A F dopant on an O site in tetragonal Sr₂CuGaO₃S (P4/nmm) (Wyckoff 2c, x = 0.25, y = 0.25, z = 0.57, in the chemical potential limit that most favors the defect) was studied in r2SCAN with HSE06 band edges, where its ΔHf (EF = E_VBM + Eg/2) equals 1.85 eV.
Within r2SCAN meta-GGA, a random substitutional alloy of BaSrO (36.9% Ba) (Fm3̄m) is found to have a ΔE_mix of 25.0 meV atom⁻¹, a solid-solution interaction parameter W of 0.214 eV per shared site, a ρ of 5.42 g/cm³ and a relative excess volume V^E/V_Vegard of 0.3 %.
Within r2SCAN+rVV10 with HSE06 band edges, a Mg-on-Al antisite in trigonal Mg₂Al₂S₅ (P3̄m1) (remark: further charges may be stable) is found to have an unpaired-spin count for q = 0 of 1 and an unpaired-spin count for q = -1 of 0.00.
A random alloy of Zr1.25Sc3.75Si3 (P63/mcm) was studied in r2SCAN meta-GGA, where its ΔE_mix equals 11.5 meV atom⁻¹, its solid-solution interaction parameter W equals 0.098 eV per shared site, its ρ equals 3.90 g/cm³ and its relative excess volume V^E/V_Vegard equals -0.3 %.
Cl on S's site next to Mo on W's site in 2H-WS2 (P63/mmc) was studied in r2SCAN meta-GGA (remark: at or just beyond a band edge in HSE06), where its trap level Et − Ev (0/-) equals 1.25 eV.
Within r2SCAN+rVV10 with HSE06 band edges, a vacancy on the Se sublattice in trigonal molybdenum sulfide selenide (P3̄m1) (growth conditions giving the lowest defect formation energy) is found to have a formation energy at the VBM for charge state 0 of 1.67 eV, a formation energy at the VBM for charge state -1 of 2.49 eV and a formation energy at the VBM for charge state -2 of 3.94 eV.
Within r2SCAN+rVV10 with HSE06 band edges, Si on As's site in LaAs2 (P21/c) (site 4e at 0.28 0.62 0.45) is found to have an unpaired-spin count for q = 0 of 1 and an unpaired-spin count for q = -1 of 0.00.
Within r2SCAN with HSE06 band edges, interstitial Rb in Rb2ThF6 (P-62m) (remark: further charges may be stable) is found to have a PL FWHM (300 K, hole capture, initial charge 0) of 0.72 eV.
A C dopant on a N site in orthorhombic GaAl₃N₄ (Pmn2₁) (Wyckoff 2a (0, 0.17, 0.39), at the chemical potential limit that most favors the defect) was studied in r2SCAN with HSE06 band edges, where its ΔHf (EF = E_VBM + Eg/2) equals 2.69 eV.
the triclinic C₇H₈CuIN₂O(010) surface (P1̄) (terminated by H (out of CH), with 2 H, C, H, CO, C, CNH₂, C, C (out of CH) and CH beneath, from the bulk band edges) was studied in HSE06 hybrid DFT, where its conduction band minimum below the vacuum level equals 1.80 eV.
Within r2SCAN+rVV10 with HSE06 band edges, an O dopant on a P site in monoclinic Ba₃In₂P₄ (C2/c) (Wyckoff position 8f (0.16, 0.09, 0.57), at the chemical potential limit most favorable to the defect) is found to have a formation energy at the VBM for charge state +1 of 1.02 eV and a formation energy at the VBM for charge state -1 of 3.13 eV.
Within r2SCAN+rVV10, the (011) surface of K6ZnBi5 (Pmmn) (ending in KBi over K) is found to have an outward displacement of the outermost Bi atoms relative to the slab centre of -0.11 Å and an outward displacement of the outermost K atoms relative to the slab centre of 0.27 Å.
The (100) surface of Li2SnTeO6 (Pnn2) (ending in O over 2 O, from the bulk band edges) was studied in HSE06 hybrid DFT, where its ionisation energy equals 9.13 eV.
Within r2SCAN+rVV10 with HSE06 band edges, a vacancy on the S sublattice in orthorhombic silicon disulfide (growth conditions giving the lowest defect formation energy) (remark: further charges may be stable) is found to have a ΔHf (EF = E_VBM + Eg/2) of 1.61 eV.
Within r2SCAN meta-GGA, the (110) surface of ZrW4O12 (I4/mmm) (ending in 4 O over ZrW2O2) is found to have an E_vac − EF of 5.81 eV.
Within r2SCAN+rVV10 with HSE06 band edges, a vacancy on the P sublattice in rhombohedral Na₄HgP₂ (R3̄m) is found to have a PL FWHM (300 K, hole capture, initial charge 0) of 0.29 eV.